First-principles data

| Formula | Space group | Case | Method | Remark | Result |
|---|---|---|---|---|---|
| BaSi2 | P6/mmm | - | r2SCAN | - | density of states within about 0.2 eV of the Fermi level 0.568 states/eV per atom; mean Fermi velocity 5.848 10⁵ m/s |
| CsCl-type AlRu | - | (110) surface, 10.6 Å thick layer | RPBE | - | density of states within about 0.2 eV of the Fermi level 0.965 states/eV per atom |
| Ge2MoSi2W | C2/m | (100) surface, 12.0 Å thick layer | optB86b-vdW | - | density of states within about 0.2 eV of the Fermi level 0.543 states/eV per atom |
| GeSiW | I4mm | (100) surface, 8.2 Å thick layer | PBE | - | density of states within about 0.2 eV of the Fermi level 0.556 states/eV per atom |
| 2H-Ag | - | (11-20) surface, 8.6 Å thick layer | SCC-DFTB (tight binding) | - | density of states within about 0.2 eV of the Fermi level 0.262 states/eV per atom |
| Mo2Nb2W | C2/m | - | revPBE | - | density of states within about 0.2 eV of the Fermi level 0.533 states/eV per atom |
| Nb3AsP2 | Imm2 | (010) surface, 5.1 Å film | AM05 | - | density of states within about 0.2 eV of the Fermi level 0.927 states/eV per atom |
| B4IrMn | Pmm2 | (110) surface, 9.7 Å thick layer | PBEsol | doubtful | density of states within about 0.2 eV of the Fermi level 0.400 states/eV per atom |
| Ga2LaNi | Cmmm | (100) surface, 8.5 Å thick layer | r2SCAN | - | density of states within about 0.2 eV of the Fermi level 0.883 states/eV per atom |
| CNNb2 | P3m1 | (11-20) surface, 5.0 Å thick layer | PBE | - | density of states within about 0.2 eV of the Fermi level 0.379 states/eV per atom |
| C4Hf2NbTa | C2/m | (010) surface, 8.1 Å thick layer | r2SCAN | - | density of states within about 0.2 eV of the Fermi level 0.254 states/eV per atom |
| Co4Fe5Ni | P4/mmm | (110) surface, 7.9 Å thick layer | PBEsol | - | density of states within about 0.2 eV of the Fermi level 0.721 states/eV per atom; spin polarisation near the Fermi level -53.47 %; largest spin moment on one atom 2.887 μB |
| C2TaV | R-3m | - | PBE | - | density of states within about 0.2 eV of the Fermi level 0.415 states/eV per atom; mean Fermi velocity 4.846 10⁵ m/s |
| rock salt BiY | Fm-3m | (001) surface, 15.8 Å thick layer | r²SCAN+rVV10 | - | density of states within about 0.2 eV of the Fermi level 0.088 states/eV per atom |
| W5Mo2 | C2/m | (110) surface, 8.6 Å film | PBEsol | - | density of states within about 0.2 eV of the Fermi level 0.843 states/eV per atom |
| BS3Sc | I-4m2 | - | PBEsol | doubtful | density of states within about 0.2 eV of the Fermi level 0.222 states/eV per atom |